DFT results

Task: estimate the r²SCAN result for MoTi₃Si₂C₆ (C2) ((001) in-plane biaxial strain of +1%).
Answer: mean density of states in a window of roughly ±0.4 eV centred on E_F 0.442 states/eV per atom, strain energy 1.728 meV/atom and average in-plane stress (tensile positive) 2.205 GPa

Q: What does LDA give for AlAg (P6̄m2) ((0001) in-plane biaxial strain of +1.6%)?
A: The calculated E_g is 0.0 eV.

Q: What does PBE give for V₂CuAuS₄ (P6̄m2)?
A: The unit cell dimension a is 3.214 Å, the cell length c is 14.90 Å, the density is 6.109 g/cm^3 and the mean nearest-neighbour distance is 2.287 Å.

Q: What does SevenNet-l3i5+D3(BJ) (machine-learned potential) give for ZrHf₂O₆ (Immm)?
A: The formation energy per atom is -3.5 eV atom⁻¹.

Task: estimate the PBEsol result for Al₄Pt₃ (C2/m).
Answer: average volume per atom 17 Å^3/atom

Task: estimate the HSE06 result for TiMg₂GeO₆ (R3) (using the Mg₂SnGeO₆ cell parameters).
Answer: calculated E_g 4.6 eV

Task: estimate the AM05 result for SnMg₁₄Sb (Amm2) ((001) in-plane biaxial strain of +1.2%).
Answer: mean density of states in a window of roughly ±0.4 eV centred on E_F 0.400 states/eV per atom

Task: estimate the MACE-MPA-0 (machine-learned potential) result for Ni₅PdFeMn (Amm2) (remark: without LO-TO splitting).
Answer: ω_max(Γ) 267 cm⁻¹

Q: What does PBEsol give for NiPtSi₂ (Pmc2₁) (+2.4% strain applied along the [010] axis)?
A: The average volume per atom is 13 Å^3/atom.

Q: What does PBE give for AlB₅P₆ (Cm) (+0.8% strain applied along the [100] axis)?
A: The maximum first-shell bond length around phosphorus is 2.259 Å and the avg. transverse strain ε_T is -0.124 %.

Task: estimate the SevenNet-l3i5 (machine-learned potential) result for CdGa2GeN4 (I-4) (-0.75% biaxial strain in the (001) plane).
Answer: strain energy 0.890 meV/atom and average in-plane stress (tensile positive) -1.521 GPa

Q: What does revPBE give for Ta (Im-3m) (+1.12% shear strain between [110] and [001])?
A: The mean density of states in a window of roughly ±0.2 eV centred on E_F is 1.368 states/eV per atom, the mean carrier speed at the Fermi energy is 5.761 10⁵ m/s, the strain energy is 0.464 meV/atom and the τ_shear is 0.814 GPa.

Q: What does PBEsol give for GaInS₃ (C2/m) ((001) in-plane biaxial strain of +1%)?
A: The effective mass of electrons is 0.12 m₀.

Task: estimate the rigid-ion Morse (force field) result for CoFe2O4 (Fd-3m) (+1.5% biaxial strain in the (001) plane).
Answer: strain energy 2.955 meV/atom and average in-plane stress (tensile positive) 3.003 GPa

Task: estimate the WC result for Ga₃Y₂N₅ (I4/mmm).
Answer: calculated E_g 0.4 eV

Task: estimate the PBE result for a two-dimensional structure of vanadium ditelluride (using the CrTe₂ cell parameters).
Answer: maximum site-projected spin moment 1.565 μB

Q: What does MACE-MPA-0 (machine-learned potential) give for AlInSc₃N₅ (R3m)?
A: The formation energy per atom is -1.3 eV atom⁻¹.

Q: What does PBE+D3(BJ)-ATM give for InSc3N4 (P-6m2) (+1.5% shear strain between [11-20] and [0001])?
A: The effective mass of electrons is 0.26 m₀.

Task: estimate the PBEsol result for orthorhombic zinc silicon nitride (-2% strain applied along the [001] axis).
Answer: calculated E_g 3.4 eV

Q: What does PET-OMat-S (machine-learned potential) give for RuPdSi2 (P21)?
A: The bulk modulus B_0 is 196 GPa.

Task: estimate the MACE-MPA-0 (machine-learned potential) result for TaZrPb₂O₆ (Fm3̄m) (remark: without LO-TO splitting).
Answer: ω_max(Γ) 673 cm⁻¹

Task: estimate the optB88-vdW result for CuAu-I-type GaAs₀.₅Sb₀.₅.
Answer: Voigt–Reuss–Hill shear modulus 31.75 GPa, aggregate Young's modulus Y (VRH) 78.93 GPa, stiffness matrix element C11 97.11 GPa, stiffness matrix element C12 19.13 GPa, stiffness matrix element C13 36.54 GPa and stiffness matrix element C33 81.75 GPa

Task: estimate the rev-vdW-DF2 result for TaSi₂C₃ (Imm2) ((001) in-plane biaxial strain of +2%).
Answer: average volume per atom 12 Å^3/atom

Q: What does PBE0@PBE give for ZnBa₂N₂ (I4/mmm) ((100) in-plane biaxial strain of -3%)?
A: The calculated E_g is 1.6 eV.

Task: estimate the LDA result for KAgBr2 (P-3m1) (-1.5% biaxial strain in the (0001) plane).
Answer: average volume per atom 26 Å^3/atom

Q: What does PBEsol give for Cu₂SrAs₂ (P3̄m1) ((0001) in-plane biaxial strain of +1.2%)?
A: The average volume per atom is 20 Å^3/atom.

Task: estimate the r²SCAN result for Al₂GaBAs₄ (Cm) (+1.6% strain applied along the [100] axis).
Answer: unit cell dimension a 14.53 Å, unit-cell parameter b 3.832 Å, cell length c 6.710 Å, density 4.366 g/cm^3, mean nearest-neighbour distance 2.288 Å and minimum distance from As to its nearest neighbors 2.164 Å

Task: estimate the PBEsol result for Li₄TeO₅ (P1̄).
Answer: calculated E_g 2.9 eV

Task: estimate the PBEsol+U result for rutile chromium dioxide (P4₂/mnm) (+0.5% strain applied along the [001] axis).
Answer: mean density of states in a window of roughly ±0.2 eV centred on E_F 0.131 states/eV per atom, spin polarization ratio near the Fermi energy 100 % and maximum site-projected spin moment 2.340 μB

Task: estimate the MACE-MPA-0 (machine-learned potential) result for ordered Zr₀.₅Ti₀.₅N (P6̄m2).
Answer: formation energy per atom -1.7 eV atom⁻¹

Task: estimate the LDA result for VMn₃Na₂O₈ (R3̄m) (pressurized to 4 GPa).
Answer: mean density of states in a window of roughly ±0.4 eV centred on E_F 0.545 states/eV per atom, spin polarization ratio near the Fermi energy -6.95 % and maximum site-projected spin moment 2.553 μB

Task: estimate the r²SCAN result for AlSc₄YN₆ (C2).
Answer: formation energy per atom -1.9 eV atom⁻¹